Computed values

Sc3Ni8In (space group R3m), neutral Ni on the Sc site (NiSc) (next to 12 Ni and 4 Sc), supercell size: 36 atoms by r2SCAN -> average outward displacement of the defect's nearest neighbors -0.054 Å, maximum atomic displacement in the host lattice 0.249 Å
Cu11Sb3 (space group Pm), Co dopant on a Cu site (CoCu) (site 6 of 6), substituted fraction x = 1/22 by r2SCAN+rVV10 (remark: doubtful: it includes the strain energy of another functional's geometry) -> substitution energy E_sub 0.52 eV